ZnO (zinc oxide) (P63mc, #186), wurtzite structure, in biaxial tension in (11-20), equal strains in the plane, free along its normal; GGA-PBEsol; mean in-plane true stress (at 12% biaxial strain): 22.8 GPa; mean in-plane true stress (at 13.3% biaxial strain): 23.7 GPa; mean in-plane true stress (at 14% biaxial strain): 23.7 GPa; mean in-plane true stress (at 14.2% biaxial strain): 23.4 GPa; mean in-plane true stress (at 14.5% biaxial strain): 21.8 GPa; mean in-plane true stress (at 15% biaxial strain): 18.5 GPa
RuSi (Pm-3m), in biaxial tension in (111), equal strains in the plane, free along its normal; GGA-PBEsol (remark: past the first instability in r2SCAN); mean in-plane true stress (at 18% biaxial strain): 37.8 GPa; mean in-plane true stress (at 20% biaxial strain): 38.2 GPa; mean in-plane true stress (at 22% biaxial strain): 38.2 GPa; mean in-plane true stress (at 24% biaxial strain): 37.8 GPa; mean in-plane true stress (at 26% biaxial strain): 37.1 GPa
InAs (indium arsenide) (F-43m, #216), in biaxial tension in (100), equal strains in the plane, free along its normal; r²SCAN; mean in-plane true stress (at 22% biaxial strain): -1.99 GPa
PtAl2 (platinum dialuminide) (Fm-3m, #225), fluorite-type structure, in biaxial tension in (111), equal strains in the plane, free along its normal; RPBE; mean in-plane true stress (at 0.8% biaxial strain): 1.44 GPa; mean in-plane true stress (at 2% biaxial strain): 3.46 GPa; mean in-plane true stress (at 4% biaxial strain): 6.89 GPa; mean in-plane true stress (at 6% biaxial strain): 10.1 GPa